Computed values

Crystal; Symmetry; System; Functional; Remark; Result
amorphous Al3O3N; -; reaction Al-O + H2 → Al-H + H-O of one molecule with one Al-O bond, at one 1.74 Å bond picked for a low transition state, with the attacked Al bonded to 3 O and 1 N, and the leaving O to 3 Al at angles of 117° and 126° to the bond; PBE0-D3(BJ) on r2SCAN+rVV10 geometries; "the same calculation in r2SCAN+rVV10 missed its lab check on reaction energies; a learned potential made the glass; other bonds change too; the search is unsure in glasses with a metal; the attacked bond doesn't fully break"; product-state energy with the free molecule plus empty glass as the zero of energy (negative = more stable) 0.85 eV
cleavage of SiH3Cl* into SiH2Cl* + H* on a tetragonal MoSi2(112) slab terminated by Si and pre-covered by 2.4 (CH3)3CN per nm²; -; simulation cell of 1.65 nm² in the surface plane; optB88-vdW//rev-vdW-DF2; "the same calculation in rev-vdW-DF2 missed its lab check on clean surfaces' barriers; the clean surface's cell may differ in width; it binds differently on the clean surface"; transition-state energy relative to that on the clean surface, both referenced to the gas phase 0.18 eV
HfO2 (polar orthorhombic Pca2₁) doped with Y on 6.25% of the cation sublattice and charge-balanced by vacancies on 1.56% of O sites; -; coherent with the (001) plane of the polar phase at -2% biaxial strain, in its own most stable orientation, one SQS supercell (Hf30Y2O63); r²SCAN; not checked against measurements; energy difference from the polar Pca2_1 film, E − E_film(Pca2_1) -23.8 meV per formula unit
orthorhombic Sb2Se3; #62; aluminum at an interstitial site; r2SCAN+rVV10; -; "net atomic charge of Al from Bader analysis, defect charge state +3 2.24 e; net atomic charge of Al from Bader analysis, defect charge state +1 2.13 e"
gas-phase reaction [Mg(Me-amd)2]2 → 2 Mg(Me-amd)2; -; Me-amd: N,N'-dimethylacetamidinato; a collision-limit estimate on PBE0-D3(BJ); not checked against measurements; "log10 of the upper-bound first-order rate constant (s⁻¹) in the high-pressure limit at 200 °C 4.9; log10 of the upper-bound first-order rate constant (s⁻¹) in the high-pressure limit at 300 °C 7.5; log10 of the upper-bound first-order rate constant (s⁻¹) in the high-pressure limit at 400 °C 9.2"
H-terminated diamond(110); -; reaction NH2(g) + H* → NH3(g) (abstraction by a radical) at a surface C atom, 1.07 nm² slab cell; rev-vdW-DF2//r2SCAN+rVV10; r2SCAN+rVV10 missed its lab check on barriers; "Ea (relative to the adsorbed state) 0.01 eV; ΔE‡ measured from the infinitely separated reactants -0.25 eV; reverse activation energy from the adsorbed products 0.67 eV; maximum uphill energy along the full pathway through desorption, from any state to any later one 0.23 eV"
uncovered (0001) face of ruthenium; -; "C atom (in C14H18Ru; bonded to 3 C) of reacted Ru(EtCp)2 (rearranged), at a coverage of 0.99/nm²"; PBEsol ΔSCF on r2SCAN+rVV10 geometries; "not checked against measurements; other products may be lower"; core-level C 1s binding-energy shift (relative to C bonded to 3 C and Ru in gaseous Ru(EtCp)2, after adding the adsorbate-free surface's work function) -0.69 eV
amorphous ternary oxide containing gallium and zinc in a mole ratio of 2 to 1; -; "Zn atom (bonded to 4 O; 3.73 Å from the defect) at interstitial H (charge -1; as H on metal; nearest metals Ga at 1.6 Å, Ga at 2.7 Å, Zn at 2.8 Å, Zn at 3.0 Å and Ga at 3.0 Å)"; r²SCAN; "such values missed their lab check; a learned potential made the glass; usually not the lowest form at this charge; includes a lasting rearrangement of the glass"; "electric quadrupole interaction constant C_Q(⁶⁷Zn) 23.1 MHz; η (EFG) 0.25"
single-layer TaOI2 with the NbOI2-type structure; -; after relaxation of an initially polar structure; LDA; "not checked against measurements; it has no polar well"; "VBM relative to the vacuum level above -5.169 eV; conduction-band minimum (CBM) measured from the upper-surface vacuum level -4.320 eV"
beta-Ga2O3; C2/m; Ge on Ga's site next to Zn on Ga's site, charge +1, spin 1/2, on the Ga site with 4 O at a mean 1.84 Å and the Ga site with 4 O at a mean 1.84 Å, about C1 symmetry, nucleus: O with 2 Ga at 1.91 to 2.03 Å and 1 Zn at 2.01 Å, with the most spin; r2SCAN on HSE06 geometries; in a test radical the isotropic part was over 25% off the all-electron value; "isotropic hyperfine interaction with the oxygen-17 nucleus -95.7 MHz; A_dip(¹⁷O) (A∥ = A_iso + 2A_dip) -97.1 MHz"
amorphous ternary oxide containing indium and zinc in a mole ratio of 1 to 5; -; O atom (bonded to 4 Zn at 1.96 to 2.19 Å), sample 6, generated by quenching, no defect introduced; r2SCAN with semicore states; "such values missed their lab check; a learned potential made the glass"; nuclear quadrupole coupling constant C_Q of ¹⁷O -2.07 MHz
orthorhombic ZrO2; #29; polar orthorhombic cell, lattice parameters b < c < a, [001] uniaxial tension, remaining stresses fully relaxed; GGA-PBEsol; -; "σ_true (tension, ε = 8.8%) 21.2 GPa; σ_true (tension, ε = 9.1%) 20.9 GPa; σ_true (tension, ε = 9.4%) 20.5 GPa; σ_true (tension, ε = 10%) 17.8 GPa"
corundum (Al2O3); -; calcium–fluorine complex (Ca_Al–F_O), charge +2, spin 1, about C1 symmetry, nucleus: O with 3 Al at 1.86 to 1.96 Å, 1 O at 2.13 Å and 1 Ca at 2.14 Å, 2.13 Å from the atom with the most spin, mean of 2 alike; PBEsol on HSE06 geometries; -; "isotropic hyperfine interaction with the oxygen-17 nucleus -21.5 MHz; A_dip(¹⁷O) (A∥ = A_iso + 2A_dip) -29.5 MHz; nuclear quadrupole coupling constant of ¹⁷O -4.94 MHz; Voronoi spin population of the atom 0.366 electrons"
cubic NiSi2; #225; one N atom captured by the Ni monovacancy; r²SCAN; not checked against measurements; "common logarithm of the vacancy content per matrix atom that puts half of the N in N–vacancy complexes at 100 °C -17.0; common logarithm of the vacancy content per matrix atom that puts half of the N in N–vacancy complexes at 400 °C -9.6; common logarithm of the vacancy content per matrix atom that puts half of the N in N–vacancy complexes at 800 °C -6.2"
uncovered (111) face of platinum; -; "O atom (in C5MoO5; bonded to C; O-C 1.13 Å) of reacted Mo(CO)6 (split into C5MoO5 (on Pt) and CO (on Pt)), at a coverage of 0.94/nm²"; r2SCAN+rVV10; other products may be lower; height z (z = 0 at the top heavy atom of the adsorbate-free surface) 5.3 Å
zircon-type HfSiO4; -; nickel substitutional on hafnium, charge -1, spin 3/2, about Cs symmetry, nucleus: O with 1 Si at 1.62 Å and 1 Hf at 2.09 Å, 2.35 Å from the atom with the most spin; HSE; -; local p-channel spin population (PAW-sphere projection) 0.090 electrons
Nb(CF3)Cl4 → NbCl4 + CF3 (gas phase); -; -; PBE0-D3(BJ)//ωB97X-D3(BJ); not checked against measurements; 0 K bond dissociation energy 1.34 eV
In at the coincidence interface of Ru(0001) with Al-terminated α-Al2O3(0001); -; one solute atom per 0.76 nm², matched at 3:1 surface cells, rotated by 30°, Al2O3 strained by -1.6% and -1.6%; RPBE; "the same calculation in r2SCAN missed its lab check; an idealized interface, with no sites tried inside the Al2O3; the cell's two interfaces act on each other across the thin layer; a lower structure may exist; a lower, rearranged form isn't counted"; Rice-Wang change in cleavage work per impurity atom (negative when embrittling), impurity left on the Ru side of the cleaved interface -2.53 eV
cubic RuSi; #221; rhodium diffusion by exchange with a vacancy, on the Si sublattice, in a pair with one Si vacancy; PBEsol on r2SCAN geometries; "not checked against measurements; an upper bound; activation energies built on it missed their lab check"; "3D migration barrier 2.11 eV; maximum saddle-point energy of the dopant-moving jumps, with the lowest dopant–vacancy pair as zero 1.86 eV"
NH3-mediated oxidation of the Si-H linkage of cluster Si(GeH3)3-H (SiGe model) by H2O2 in H2O; -; multi-step oxidation pathway, 3 extra explicit waters, 1 mol L⁻¹ pre-associated etchant; ωB97M-V/SMD//B3LYP-D4; this method missed its lab check; "Eel(reactant complex) − Eel(separated reactants) -32.5 kJ/mol; electronic energy change from the separated reactants to the first transition state (forming the Si-O bond) 0.8 kJ/mol; ΔE_elec of the intermediate (adduct) vs. separated reactants -12.2 kJ/mol; electronic energy of the post-reaction complex with respect to the separated reactants -443.8 kJ/mol"
Ni(Me-amd)2 adsorbed on Ni/Si-terminated NiSi(010) (axes b < a < c); -; Me-amd: N,N'-dimethylacetamidinate; rev-vdW-DF2; "the surface itself rearranges; some starts fell apart, so it may be short-lived"; longest carbon-carbon bond length in the adsorbate 1.51 Å
hydroxylated w-ZnO(0001) with a bridging OH coverage of 5.6 nm⁻²; -; "Sn atom (in C4H13N2OSn; bonded to 2 N and O, and to 2 O of the surface) of the adsorbed product of the step O-Sn(NMe2)3* + H2O → O-Sn(NMe2)2(OH)* + HNMe2 (earlier: Sn(NMe2)4 binds at O-H and loses NMe2 as HNMe2), at a coverage of 0.92/nm²"; PBEsol ΔSCF on r2SCAN+rVV10 geometries; "its lab check passed, but had no case like this; the slab has an unscreened polarization field; the slab's own field lowers the top's lines by roughly 0.2 eV against the substrate's; its calibration, in a metal, may not carry over; the product may have lower forms"; Sn 3d5/2 core-level binding energy (CLBE, from the surface's pre-adsorption vacuum level, aligned to one measured peak) 489.15 eV
reaction of H2O2 with Si(OH)2(OSiH3)2 in water to give H2O and Si(OH)(OOH)(OSiH3)2; -; non-ionized species at 1 mol·L⁻¹ in pure water, solvent not modeled explicitly; PBE0-D3(BJ)/SMD//B3LYP-D4; checked against only a few measurements; Gibbs free energy change for the reaction at 25 °C 27.1 kJ/mol
gas-phase dissociative electron attachment e⁻ + P(NH2)(OtBu)2 → P(OtBu)2⁻ + NH2; -; -; PBE0-D3(BJ)//ωB97X-D3(BJ); not checked against measurements; thermochemical threshold at 0 K 2.95 eV